Computed values

| Formula | Symmetry | System | Theory | Remark | Result |
|---|---|---|---|---|---|
| C | Fd-3m | Be on C's site next to Be on C's site, charge +1, spin 1/2, about Cs symmetry, nucleus: C with 4 C at 1.51 to 1.56 Å, 1.51 Å from the atom with the most spin | HSE06 hybrid DFT | - | smallest-magnitude principal value of the ¹³C hyperfine tensor -8.93 MHz; ¹³C hyperfine principal value A_2 (intermediate in magnitude) -12.5 MHz; principal ¹³C hyperfine coupling constant of largest magnitude -13.7 MHz; core spin-polarisation contribution to the ¹³C Fermi contact term 0.36 MHz |
| clean mixed-dimer InP(001)-2×4 | - | reaction NH3(g) → NH2* + H* (dissociative adsorption; NH2 goes to the In atom and H to the P atom) at the two atoms of one dimer (bare In and bare P), 2.77 nm² cell | HSE06-D3(BJ)//r2SCAN+rVV10 | its k-points omit Γ, so the gap may be too wide | computed thin-slab band gap including surface states before the reaction 1.68 eV; E_HOMO − E_vac of the slab before the reaction step -4.76 eV; slab LUMO energy relative to vacuum before the reaction step -3.08 eV; computed band gap E_g of the thin slab with surface states at the transition-state geometry 1.70 eV; computed thin-slab E_g including surface states in the adsorbed-product state 1.67 eV |
| amorphous In-Zn oxide (In:Zn = 1:5) | - | O atom (bonded to 4 Zn; 3.97 Å from the defect) at interstitial H (charge +1; as a hydroxyl; nearest metals Zn at 2.3 Å, Zn at 2.4 Å, Zn at 2.5 Å, Zn at 2.5 Å and Zn at 2.8 Å) | r2SCAN meta-GGA | such values missed their lab check; a learned potential made the glass | ¹⁷O quadrupole coupling constant (C_Q) -3.03 MHz; electric field gradient asymmetry parameter 0.71 |
| Zn on Al's site near the interface of amorphous Al2O3 on amorphous InGaZnO4 | - | 0.0 Å into the amorphous InGaZnO4 from interface 1, at a site bonded to 5 O | r2SCAN meta-GGA | one site in one model; involves a charge at which the stack's own anions bond to each other; the same calculation in HSE06 missed its lab check | U_eff (q = 0) 0.10 eV |
| clean (110) surface of tantalum | - | Cl atom (bonded to 3 Ta of the surface; one of 2 alike) of reacted Cl2 (split into 2 × Cl (on Ta)), coverage 0.81 per nm² | r2SCAN+rVV10 | other products may be lower | smallest r(Cl–Ta) to a substrate atom 2.55 Å; maximum Cl–Ta bond distance to the substrate 2.65 Å; z coordinate relative to the highest non-hydrogen atom of the slab without adsorbate 1.9 Å |
| hydrogen-passivated Si0.5Ge0.5(100)-2×1 surface with a single H bonded to every dimer atom | - | etch step (*Si)2SiH2 → the surface without it + SiH2(g) (SiH2 leaving; once the site has reacted with 1 H2), at the Si that starts bonded to H at 1.49, H at 1.49, Si at 2.35 and Si at 2.35 Å, whose 2.35 Å bond breaks, 1.22 nm² cell | r2SCAN+rVV10 | this method missed its lab check on barriers; no saddle was found; one random arrangement of the alloy | energy barrier 4.93 eV |
| loss of one O atom from adsorbed HCOOH to the Ru(0001) surface, leaving CHOH* and O*, at a CH2CHCH2 precoverage of 2.9 per nm² | - | 1.02 nm² cell | rev-vdW-DF2 | this method missed its lab check on clean surfaces' barriers; any barrier to entering the layer is left out | transition-state energy relative to the gas-phase reactant -0.15 eV |
| Pt | Fm-3m | free-standing 1.13 nm thick (111) film, 5 atomic layers, with 7.5 Cl atoms/nm² adsorbed in an ordered layer on the top face, 300 K, current along [1-21] | RPBE on rescaled PBEsol geometries | not checked against measurements; the adsorbed atoms are so close that they probably repel and overlap | ballistic Landauer conductance per width 21.7 G₀/nm; Sharvin conductance per unit cross section G_Sh/A 1.46 ×10¹⁵ S/m²; conductance per unit cross section relative to bulk in the ballistic limit 0.716; (σ/τ)/(σ/τ)_bulk at equal constant τ 0.472; ballistic conductance normalized to the clean-film value in the same crystallographic direction 0.832 |
| MgZnO2 (Pmc21) with Mo replacing 6.25% of the Mg atoms, i.e. 1.3×10²¹ Mo atoms per cm³ | - | ordered alloy, periodic array of neutral dopants, at the undoped r2SCAN lattice, site symmetry 1, no spin-orbit coupling | r2SCAN meta-GGA | not checked against measurements; another form is close in energy, and other methods may prefer it | Fermi energy referenced to the CBM (RBA, dopant-free host, same electron density) 1.096 eV; density of states at the Fermi energy for a rigid-band model of the pristine host with equal electron density 2.3e+21 per eV per cm³ |
| wurtzite AlN | P63mc | pair made of a B atom occupying an Al lattice site and a B atom occupying an Al lattice site, charge -1, spin 1/2, about C1 symmetry, nucleus: B with 4 N at 1.52 to 1.72 Å, part of the defect, 3.79 Å from the atom with the most spin | r2SCAN on HSE06 geometries | this charge is never the stable one | ¹¹B nuclear quadrupole coupling eQV_zz/h -1.40 MHz; local spin population from Voronoi analysis 0.000 electrons |
| periclase (MgO) | - | C atom occupying an O lattice site, net spin 1 μB at charge -1 and 0 μB at charge -2 | DD-r2SCAN | - | (-/2-) level relative to the valence band maximum 6.19 eV; (-/2-) level's depth below the conduction band minimum 2.43 eV |
| otherwise H-covered 4H-SiC(000-1) | - | reaction BH3(g) → BH2* + H* (dissociative adsorption) at two neighbouring top atoms (bare C and bare C), 0.98 nm² cell | rev-vdW-DF2//r2SCAN+rVV10 | not checked against measurements; its electronic state is in doubt | E_ads before reaction (negative = bound) -1.61 eV |
| NiAl (CsCl prototype), Σ3 (111)[1-10] symmetric tilt grain boundary, Ge on Al site | - | one solute atom per 0.57 nm² | RPBE | not checked against measurements; the fracture surfaces are metastable | Rice-Wang ΔW_sep per solute, no solute migration to a better surface site after cleavage (< 0 embrittling) -0.75 eV |
| β-Si3N4 | P63/m | Mg on Si's site next to Si on N's site, charge 0, spin 1/2, on the N site with 3 Si at a mean 1.73 Å, about Cs symmetry, nucleus: Mg with 3 N at 2.12 to 2.18 Å and 1 Si at 2.45 Å, part of the defect, 2.53 Å from the atom with the most spin | DD-PBE0 on HSE06 geometries | the isotropic part lacks core polarization | ²⁵Mg isotropic hyperfine coupling constant 4.06 MHz; ²⁵Mg axial hyperfine parameter b (A∥ = a + 2b) -3.41 MHz |
| interstitial chlorine in amorphous indium gallium zinc oxide (In:Ga:Zn = 1:2:1) | - | charge -1, as a chloride ion, with Cl bonded to Zn at 2.31 Å, Zn at 2.78 Å, In at 2.93 Å | r2SCAN meta-GGA | a learned potential made the glass; a lower form exists | highest harmonic wavenumber of the defect with the host atoms frozen 249 cm^-1; Bader charge on that Cl atom -0.69 e |
| amorphous In-Ga-O with In:Ga = 1:5 | - | O atom (bonded to 3 Ga at 1.84 to 1.87 Å), defect-free, quenched sample 6 | LAK on r2SCAN geometries | such values missed their lab check; a learned potential made the glass | ¹⁷O quadrupole coupling constant (C_Q) 4.53 MHz |
| bare Al(111) | - | reaction AlMe3 → AlMe2* + Me* (dissociative adsorption), 1.10 nm² cell | transition-state theory on RPBE//r2SCAN+rVV10 | r2SCAN+rVV10 missed its lab check on barriers | log10 of the reaction rate per free site in s⁻¹ from the gas at 1 Torr and 200 °C -4.3; log10 of the reaction rate per free site in s⁻¹ from the gas at 1 Torr and 300 °C -3.5; log10 of the reaction rate per free site in s⁻¹ from the gas at 1 Torr and 400 °C -3.0 |
| monoclinic ZrO2 | P21/c | pair made of a Cl atom occupying an O lattice site and a Ca atom occupying a Zr lattice site, charge -1, on the O site with 3 Zr at 2.05 to 2.16 Å | r2SCAN meta-GGA | - | Bader partial charge q on one oxygen atom lying 3.0 Å from the defect center -1.29 e; mean Bader charge per atom for 2 O atoms lying 3.4 Å from the defect center -1.35 e; mean Bader charge per atom for 2 O atoms lying 3.5 Å from the defect center -1.35 e; Bader partial charge q on one oxygen atom lying 3.7 Å from the defect center -1.31 e; O QTAIM charge (single atom, 3.9 Å from the defect centre, lower-valued of 2 site types there) -1.36 e; Bader charge of one O atom 3.9 Å from the defect center (higher value of the 2 types at that distance) -1.30 e |
| cubic CaF2 | Fm-3m | pair made of H at an interstitial site and a La atom occupying a Ca lattice site, in its lowest form at each charge | DD-r2SCAN | not checked against measurements | lowest eigenvalue of the elastic dipole tensor in charge state 0 (positive for lattice expansion) 6.6 eV; median of the three elastic dipole tensor eigenvalues for the defect with charge 0 (positive when the crystal tends to expand) 8.4 eV; largest principal value of the elastic dipole tensor in charge state 0 (positive for lattice expansion) 8.4 eV |
| the reaction Ni(tmeda)Cl2* + Al(C2H5)2* → Ni(tmeda)Cl* + Al(C2H5)2Cl* on Al-terminated Ni2Al3(10-11) | - | tmeda: tetramethylethylenediamine | harmonic transition-state theory on r2SCAN+rVV10//rev-vdW-DF2 | the same calculation in rev-vdW-DF2 missed its lab check on barriers | log10 of the forward rate constant in site⁻¹ s⁻¹ at 200 °C and unit coverages 4.4; log10 of the forward rate constant in site⁻¹ s⁻¹ at 300 °C and unit coverages 5.8; log10 of the forward rate constant in site⁻¹ s⁻¹ at 400 °C and unit coverages 6.7; log10 of the reverse rate constant in s⁻¹ at 300 °C, per site at unit coverages 2.5 |
| monoclinic As2Se3 | P21/c | Sr on As's site, on the 4e site with 3 Se neighbours at a mean 2.42 Å, in the growth that favours it most, with chemical potentials relative to the elements of -4.79 eV for Sr and -0.34 eV for As | r2SCAN+rVV10 with HSE06 band edges | not checked against measurements | ΔE_f(q = +3) with the Fermi energy at the VBM 0.52 eV; ΔE_f(q = +1) with the Fermi energy at the VBM 0.63 eV; ΔE_f(q = 0) with the Fermi energy at the VBM 1.61 eV; ΔE_f(q = -1) with the Fermi energy at the VBM 2.21 eV; ΔH_f (E_F = E_VBM + E_g/2) 1.21 eV |
| uncharged aqueous species [Fe(CH2N5)(CH3N5)(OH)2(H2O)2] | - | octahedral, sextet, ligand bound by 2 ring N, protonated at ring N; ligand, in any protonation state: 5-aminotetrazolate | ωB97M-V/SMD//B3LYP-D4 with no outer waters | - | Fe IAO atomic charge 1.84 e; sum of IAO partial charges over the atoms of the CH2N5 ligand -0.80 e; sum of IAO partial charges over the atoms of the CH3N5 ligand 0.10 e; average OH ligand charge (IAO) -0.63 e; mean q_IAO per H₂O ligand 0.05 e; most positive H atomic charge (IAO) 0.431 e |
| cobalt substituted for scandium at the symmetrical Σ11 (113)[1-10] tilt boundary in Al3Sc with the L1_2 structure | - | one solute atom per 1.11 nm² | r2SCAN meta-GGA | not checked against measurements | segregation energy at the most stable site, relative to a substitutional site in bulk Al3Sc (negative = favorable segregation) -1.11 eV |
| clean Si(111)-2×2 with adatoms | - | gain peak (mostly the antisymmetric C-H stretch of CH3 bonded to Si) in the infrared difference spectrum (after less before, reacting groups only, field normal to the surface, 20 cm-1 line width) of the step SiH3CH3(g) → SiH2CH3* + H* (at an adatom and the nearest rest atom (bare Si and bare Si)), 1.5 nm² cell | r2SCAN+rVV10 | not checked against measurements; the product may have lower forms | IR band strength gained per cell, quoted for a single line with the same peak height 1.4 km/mol |